Computed values

Calculations on the second transition state in the aqueous cleavage of the Si-O bond of Si(OH)3-OH by H3PO4 (2 further explicit waters, etchant at 1 mol/L, associative path; at this point: H transfer) with ωB97M-V/SMD//B3LYP-D4 yield a Wiberg bond index of the Si–O bond to the leaving group of 0.55, a net atomic charge of the silicon centre from intrinsic atomic orbitals of 1.90 e and an IAO charge on the leaving O of -0.75 e.
Calculations on the SiO<sub>2</sub> model cluster Si(OH)<sub>3</sub>-OSi(OH)<sub>3</sub> at the second intermediate of its silicon–oxygen bond cleavage by H<sub>3</sub>PO<sub>4</sub> in aqueous medium (1 further explicit water, etchant at 1 mol/L, associative path; at this point: adduct) with ωB97M-V/SMD//B3LYP-D4 yield a Wiberg bond index of the Si–O bond to the leaving group of 0.36, a net atomic charge of the silicon centre from intrinsic atomic orbitals of 1.89 e and an IAO charge on the leaving O of -0.85 e.
With ωB97M-V/SMD//B3LYP-D4, we obtain for the fifth transition state in the aqueous cleavage of the Si-O bond of Si(NH2)2(OH)-OSiH3 (a cluster model of silicon oxynitride) by HF with H3PO4 (3 further explicit waters, etchant at 1 mol/L, its parts already together, associative path; at this point: H transfer) a Wiberg bond index of the Si–O bond to the leaving group of 0.44, a net atomic charge of the silicon centre from intrinsic atomic orbitals of 1.84 e and an IAO charge on the leaving O of -0.90 e.
Calculations on the first intermediate in the aqueous cleavage of the Si-O bond of Si(OH)F<sub>2</sub>-OSiH<sub>3</sub> (a cluster model of SiO<sub>2</sub>) by acid hydrolysis with H<sub>3</sub>O⁺ (6 further explicit waters, etchant at 1 mol/L, associative path; at this point: adduct) with ωB97M-V/SMD//B3LYP-D4 yield a Wiberg bond index of the Si–O bond to the leaving group of 0.67, a net atomic charge of the silicon centre from intrinsic atomic orbitals of 1.98 e and an IAO charge on the leaving O of -1.01 e.
Calculations on the third transition state for Si–O bond cleavage in Si(OH)<sub>2</sub>F-OSi(OH)<sub>3</sub> (SiO<sub>2</sub> cluster model) by H<sub>3</sub>PO<sub>4</sub> in water (no further explicit waters, etchant at 1 mol/L, associative path; at this point: Si-O breaks) with ωB97M-V/SMD//B3LYP-D4 yield a Wiberg bond index of the Si–O bond to the leaving group of 0.20, a net atomic charge of the silicon centre from intrinsic atomic orbitals of 1.98 e and an IAO charge on the leaving O of -0.86 e.
Calculations on the third transition state in the aqueous cleavage of the Si-O bond of Si(OSiH3)F2-OSiH3 (a cluster model of SiO2) by OH⁻ (6 further explicit waters, etchant at 1 mol/L, associative path; at this point: 2 H transfers) with ωB97M-V/SMD//B3LYP-D4 yield a Wiberg bond index of the Si–O bond to the leaving group of 0.49, a net atomic charge of the silicon centre from intrinsic atomic orbitals of 1.86 e and an IAO charge on the leaving O of -0.99 e.
With ωB97M-V/SMD//B3LYP-D4, we obtain for the first saddle point on the reaction path for Si–O bond rupture by HF in water-solvated Si(OH)<sub>3</sub>-OSi(OH)<sub>3</sub> (cluster model for SiO<sub>2</sub>) (6 further explicit waters, etchant at 1 mol/L, associative path; at this point: Si-F forms) a Wiberg bond index of the Si–O bond to the leaving group of 0.71, a net atomic charge of the silicon centre from intrinsic atomic orbitals of 1.92 e, an IAO charge on the leaving O of -1.02 e and a forming-bond Si–F Wiberg index of 0.21.
With ωB97M-V/SMD//B3LYP-D4, we obtain for the first transition state in the aqueous cleavage of the Si-O bond of Si(CH3)2-O in the ring Si(CH3)2O(SiH2O)3 (a cluster model of a low-k organosilicate) by OH⁻ (3 further explicit waters, etchant at 1 mol/L, associative path; at this point: Si-O forms) a Wiberg bond index of the Si–O bond to the leaving group of 0.69, a net atomic charge of the silicon centre from intrinsic atomic orbitals of 1.67 e, an IAO charge on the leaving O of -0.99 e and a forming-bond Si–O Wiberg index of 0.15.
Calculations on the second transition state in the aqueous cleavage of the Si-O bond of SiF3-OH by H3PO4 with H3O⁺ (3 further explicit waters, etchant at 1 mol/L, its parts already together, associative path; at this point: H transfer) with ωB97M-V/SMD//B3LYP-D4 yield a Wiberg bond index of the Si–O bond to the leaving group of 0.52, a net atomic charge of the silicon centre from intrinsic atomic orbitals of 2.05 e and an IAO charge on the leaving O of -0.79 e.
Calculations on the SiO<sub>2</sub> model cluster SiF<sub>3</sub>-OSiH<sub>3</sub> at the second intermediate of its silicon–oxygen bond cleavage by H<sub>3</sub>PO<sub>4</sub> in aqueous medium (4 further explicit waters, etchant at 1 mol/L, associative path; at this point: adduct) with ωB97M-V/SMD//B3LYP-D4 yield a Wiberg bond index of the Si–O bond to the leaving group of 0.55, a net atomic charge of the silicon centre from intrinsic atomic orbitals of 1.95 e and an IAO charge on the leaving O of -1.00 e.
With ωB97M-V/SMD//B3LYP-D4, we obtain for the first intermediate in the aqueous cleavage of the Si-O bond of SiF3-OHf(OH)3 (a cluster model of a silicate of Hf) by water (3 further explicit waters, in pure water, associative path; at this point: adduct) a Wiberg bond index of the Si–O bond to the leaving group of 0.75, a net atomic charge of the silicon centre from intrinsic atomic orbitals of 1.98 e and an IAO charge on the leaving O of -0.94 e.
With ωB97M-V/SMD//B3LYP-D4, we obtain for the first transition state in the aqueous cleavage of the Si-O bond of Si(CH3)2(OH)-OSiH3 (a cluster model of a low-k organosilicate) by H2PO4⁻ (3 further explicit waters, etchant at 1 mol/L, associative path; at this point: Si-O forms and H transfer) a Wiberg bond index of the Si–O bond to the leaving group of 0.51, a net atomic charge of the silicon centre from intrinsic atomic orbitals of 1.65 e, an IAO charge on the leaving O of -1.02 e and a forming-bond Si–O Wiberg index of 0.44.
Calculations on the first intermediate in the aqueous cleavage of the Si-O bond of Si(C(CH3)3)(OH)2-OSiH3 (a cluster model of a low-k film or a silane's monolayer) by HF (3 further explicit waters, etchant at 1 mol/L, associative path; at this point: adduct) with ωB97M-V/SMD//B3LYP-D4 yield a Wiberg bond index of the Si–O bond to the leaving group of 0.48, a net atomic charge of the silicon centre from intrinsic atomic orbitals of 1.79 e, an IAO charge on the leaving O of -0.98 e and a Wiberg bond order of the new Si–F bond of 0.46.
With ωB97M-V/SMD//B3LYP-D4, we obtain for the first intermediate in the aqueous cleavage of the Si-O bond of Si(C6H5)(OH)2-OSiH3 (a cluster model of a low-k film or a silane's monolayer) by HF2⁻ (3 further explicit waters, etchant at 1 mol/L, associative path; at this point: adduct) a Wiberg bond index of the Si–O bond to the leaving group of 0.52, a net atomic charge of the silicon centre from intrinsic atomic orbitals of 1.80 e, an IAO charge on the leaving O of -1.02 e and a Wiberg bond order of the new Si–F bond of 0.45.
Calculations on the INT2 structure on the aqueous-phase pathway for Si–O scission of SiF<sub>3</sub>-OSiH<sub>3</sub> (a molecular model of SiO<sub>2</sub>) by the HF<sub>2</sub>⁻ anion (2 further explicit waters, etchant at 1 mol/L, associative path; at this point: adduct) with ωB97M-V/SMD//B3LYP-D4 yield a Wiberg bond index of the Si–O bond to the leaving group of 0.56, a net atomic charge of the silicon centre from intrinsic atomic orbitals of 1.98 e and an IAO charge on the leaving O of -1.05 e.
Calculations on the second intermediate in the aqueous cleavage of the Si-O bond of SiF3-OGa(OH)2(H2O) (a cluster model of a silicate of Ga) by H3PO4 (3 further explicit waters, etchant at 1 mol/L, associative path; at this point: adduct) with ωB97M-V/SMD//B3LYP-D4 yield a Wiberg bond index of the Si–O bond to the leaving group of 0.49, a net atomic charge of the silicon centre from intrinsic atomic orbitals of 2.04 e and an IAO charge on the leaving O of -0.82 e.
Calculations on the intermediate in the aqueous cleavage of the Si-O bond of SiH(CH3)2-OSiH3 (a cluster model of a silylated oxide or low-k film) by HF2⁻ (3 further explicit waters, etchant at 1 mol/L, associative path; at this point: adduct) with ωB97M-V/SMD//B3LYP-D4 yield a Wiberg bond index of the Si–O bond to the leaving group of 0.35, a net atomic charge of the silicon centre from intrinsic atomic orbitals of 1.40 e, an IAO charge on the leaving O of -0.94 e and a Wiberg bond order of the new Si–F bond of 0.42.
Calculations on the first transition state in the aqueous cleavage of the Si-O bond of Si(OH)3-OAs(OH)2 (a cluster model of arsenic-doped oxide) by HF2⁻ with NH4⁺ (3 further explicit waters, etchant at 1 mol/L, its parts already together, associative path; at this point: Si-F forms) with ωB97M-V/SMD//B3LYP-D4 yield a Wiberg bond index of the Si–O bond to the leaving group of 0.71, a net atomic charge of the silicon centre from intrinsic atomic orbitals of 1.89 e, an IAO charge on the leaving O of -0.97 e and a forming-bond Si–F Wiberg index of 0.22.